{"formula": "H adatom on clean β-Mo2N(001)", "case": "at an adsorbate coverage of 0.69 per square nanometre", "xc": "vdW-DF2", "remark": "the surface is metastable, as it has a lower form", "min. d(H–Mo), adsorbate H to surface Mo [angstrom]": 2.13}
{"formula": "gaseous BH2(OiPr)", "case": "name: isopropoxyborane", "xc": "PBE0-D3(BJ)//ωB97X-D3(BJ)", "remark": "not checked against measurements", "IE_v [eV]": 10.75, "adiabatic ionization energy [eV]": 9.74}
{"formula": "adlayer of MoCp on Mo/Si-terminated tetragonal MoSi2(110)", "case": "supercell area of 1.61 nm²", "xc": "rev-vdW-DF2", "work function at a coverage of 0.6 per nm² [eV]": 4.17, "mean Bader partial charge summed over each adsorbate, at 0.6 adsorbates per square nanometer [e]": 0.17, "work function at a coverage of 1.9 per nm² [eV]": 3.80, "mean Bader partial charge summed over each adsorbate, at 1.9 adsorbates per square nanometer [e]": 0.02, "work function at a coverage of 2.5 per nm² [eV]": 3.73, "mean Bader partial charge summed over each adsorbate, at 2.5 adsorbates per square nanometer [e]": 0.04}
{"formula": "a-Si3N4 with 4.3 NH2/nm² and 4.3 NH/nm²", "case": "1-hexene adsorbed, surface cell area 1.16 nm²", "xc": "r²SCAN+rVV10", "remark": "one patch of a glass that a learned potential made; the slab has a lower form", "adsorption-induced dipole moment per cell, positive if its positive end points away from the surface [e Å]": -0.07, "zero-point energy correction to the adsorption energy [eV]": 0.02, "harmonic ΔS of adsorption at 250 °C and 1 bar [J/(mol K)]": -164}
{"formula": "gas-phase reaction Nb(OEt)5 + HF → NbF(OEt)4 + EtOH", "xc": "ωB97M(2)//PBE0-D3(BJ)", "remark": "not checked against measurements", "ΔH_298K for the reaction [kJ mol⁻¹]": -40.4}
{"formula": "InGaZnO4 quenched into the amorphous state at 3 K ps⁻¹", "case": "O atom (neighbours Ga at 1.83 Å (which has 5 O), In at 2.10 Å (6 O), In at 2.15 Å (5 O)), pristine, quenched model 7", "xc": "r²SCAN ΔSCF", "remark": "not checked against measurements; a learned potential made the glass", "O 1s core-level binding energy shift relative to the O average in the defect-free film [eV]": -0.66}
{"formula": "amorphous indium-zinc oxide (5:1 In:Zn)", "case": "Zn atom (bonded to 4 O; 3.25 Å from the defect) at an O vacancy (charge +2; the missing O was bonded to 4 In; nearest metals In at 2.3 Å, In at 2.5 Å, In at 2.6 Å, In at 2.7 Å and Zn at 3.2 Å)", "xc": "LAK on r²SCAN geometries", "remark": "such values missed their lab check; a learned potential made the glass; the sign means little, as η is near 1", "⁶⁷Zn NQCC (C_Q) [MHz]": 18.1}
{"formula": "bond cleavage in gaseous WOCl4(C2H4)⁻ yielding WOCl3(C2H4)⁻ and a neutral Cl atom", "xc": "ωB97M-V//ωB97X-D3(BJ)", "remark": "not checked against measurements", "dissociation energy at 0 K [eV]": 3.01}